Computed values

amorphous Ga-Zn-O with Ga:Zn = 2:1, O atom (neighbours Ga at 1.87 Å (which has 4 O), Ga at 1.89 Å (4 O), Ga at 1.92 Å (5 O)), defect-free quenched configuration #6 | r²SCAN ΔSCF (remark: not checked against measurements; a learned potential made the glass) | core-level O 1s binding-energy shift (relative to its element's mean in the defect-free film): 0.48 eV
amorphous InGaZnO_x (In/Ga/Zn molar ratio 3/2/1), O atom (of a hydroxyl; neighbours Ga at 1.99 Å (which has 5 O), In at 2.25 Å (6 O), In at 2.28 Å (6 O); H at 1.008 Å; 1.01 Å from the defect) at interstitial H (charge +1; as a hydroxyl; nearest metals In at 2.6 Å, In at 2.6 Å, Ga at 2.6 Å, Ga at 2.7 Å and In at 3.0 Å) | LAK ΔSCF on r²SCAN geometries (remark: a learned potential made the glass; without the cell's charged background, about 0.2 eV higher per unit of positive charge) | core-level O 1s binding-energy shift (relative to its element's mean in the defect-free film): 1.48 eV
amorphous InGaZnO_x (In/Ga/Zn molar ratio 2/1/2), O atom (of a hydroxyl; neighbours In at 2.16 Å (which has 5 O), In at 2.22 Å (5 O), Zn at 2.33 Å (5 O); H at 0.981 Å; 0.98 Å from the defect) at two interstitial H from a split H2 (charge 0; as one H on metal and a hydroxyl; the metals nearest to either H are Zn at 1.6 Å, In at 2.7 Å, In at 2.8 Å, Zn at 2.8 Å and In at 3.1 Å) | r²SCAN ΔSCF (remark: a learned potential made the glass) | core-level O 1s binding-energy shift (relative to its element's mean in the defect-free film): 1.31 eV
monoclinic HfO2, Cu interstitial neighboring Zr incorporated on the Hf sublattice, charge +3, atom: O with 1 Cu at 1.83 Å, 2 Hf at 2.18 to 2.20 Å and 1 Zr at 2.32 Å, 1.8 Å from the defect | r²SCAN ΔSCF (remark: such values missed their lab check; less sure, as charge may have moved towards the hole) | core-level O 1s binding-energy shift (relative to the same site in the perfect crystal): 1.40 eV | core-level O 1s binding-energy shift (relative to the mean over O's sites in the perfect crystal): 1.16 eV | final-state (screening) part of the O 1s shift (relative to the same site in the perfect crystal): -0.58 eV
OH-terminated α-cristobalite SiO2(101) bearing 4.9 single Si–OH groups per square nanometer, O atom (in HMnO; bonded to H and Mn; accepting an H bond from O) of the adsorbed product of the step O-Mn(EtCp)* + H2O → O-Mn(OH)* + EtCpH (earlier: Mn(EtCp)2 binds at O-H and loses EtCp as EtCpH), surface concentration Γ = 0.61 nm⁻² | PBEsol ΔSCF on r²SCAN+rVV10 geometries (remark: not checked against measurements; the product may have lower forms) | core-level O 1s binding-energy shift (relative to O bonded to 2 H in gaseous H2O): -2.22 eV
amorphous In-Zn-O with In:Zn = 1:5, O atom (neighbours Zn at 1.99 Å (which has 4 O), Zn at 2.02 Å (4 O), Zn at 2.05 Å (4 O), Zn at 2.20 Å (4 O)), defect-free quenched configuration #5 | HSE06 ΔSCF on r²SCAN geometries (remark: not checked against measurements; a learned potential made the glass) | core-level O 1s binding-energy shift (relative to its element's mean in the defect-free film): -0.14 eV
Al2O3-on-silicon system with (001) substrate orientation, O atom (bonded to 2 Si at 1.74 to 1.75 Å and 1 Al at 2.05 Å; 3.2 Å from the defect's centre; 0.1 Å into the amorphous Al2O3 from the interface) at an O vacancy (charge +2; 2.8 Å into the amorphous Al2O3 from the interface) in a stack | HSE06 ΔSCF (remark: atoms' shifts narrowly missed their lab check; one small model of the interface; includes a wider rearrangement of the stack; not converged with the cell's size) | core-level O 1s binding-energy shift (relative to the mean line inside the amorphous Al2O3 without the defect): 1.23 eV
ZrSiO4 in I41/amd, Y on Zr's site, charge -1, atom: O with 1 Si at 1.61 Å, 1 Zr at 2.19 Å and 1 Y at 2.23 Å, 2.2 Å from the defect | PBEsol ΔSCF on r²SCAN geometries (remark: such values missed their lab check) | core-level O 1s binding-energy shift (relative to the perfect crystal): -0.57 eV
amorphous SiO2 on an amorphous InGaZnO4 substrate (structural model 2), O atom (bonded to 1 Ga at 2.05 Å, 2 Zn at 2.05 to 2.13 Å and 1 In at 2.09 Å; 2.9 Å from the defect's centre; 6.2 Å into the amorphous InGaZnO4 from the interface) at an O vacancy with added F (charge +1; 3.5 Å into the amorphous InGaZnO4 from the interface) in a stack | HSE06 ΔSCF (remark: atoms' shifts narrowly missed their lab check; one small model of the interface) | core-level O 1s binding-energy shift (relative to the mean line inside the amorphous InGaZnO4 without the defect): 0.09 eV
ZrO2 on Al2O3 (both amorphous), O atom (bonded to 1 Al at 1.82 Å and 2 Zr at 2.09 to 2.11 Å; 2.4 Å from the defect's centre; at the interface) at an O vacancy (charge +1; spin moment 1 μB; 1.8 Å into the amorphous ZrO2 from the interface) in a stack | HSE06 ΔSCF (remark: atoms' shifts narrowly missed their lab check; one small model of the interface; the mean of any spin-split line) | core-level O 1s binding-energy shift (relative to the mean line inside the amorphous ZrO2 without the defect): 0.76 eV
amorphous InGaZnO_x (In/Ga/Zn molar ratio 1/2/1), O atom (of a hydroxyl; neighbours Ga at 2.09 Å (which has 5 O), In at 2.13 Å (6 O), In at 2.48 Å (5 O); H at 0.964 Å; 0.96 Å from the defect) at interstitial H (charge -1; as a hydroxyl; nearest metals Ga at 2.3 Å, Ga at 2.4 Å, In at 2.5 Å, Ga at 2.6 Å and In at 2.9 Å) | r²SCAN ΔSCF (remark: a learned potential made the glass; metals trap two of the electrons, and in HSE06 such forms are almost never as stable as charge +1; includes a lasting rearrangement of the glass; without the cell's charged background, about 0.2 eV higher per unit of positive charge) | core-level O 1s binding-energy shift (relative to its element's mean in the defect-free film): 0.85 eV
amorphous Al2O3 on monolayer WSe2, O atom (bonded to 1 H at 0.97 Å and 2 Al at 1.78 to 2.04 Å; 0.0 Å from the defect's centre; 1.7 Å into the amorphous Al2O3 from the interface) at an O dangling bond (backed by one Al) (charge -1; 1.7 Å into the amorphous Al2O3 from the interface) in a stack | r²SCAN ΔSCF on HSE06+D3(BJ) geometries (remark: atoms' shifts narrowly missed their lab check; one small model of the interface; includes a wider rearrangement of the stack; a bond of the stack has broken; the defect has rebonded away from its first site) | core-level O 1s binding-energy shift (relative to the mean line inside the amorphous Al2O3 without the defect): 0.02 eV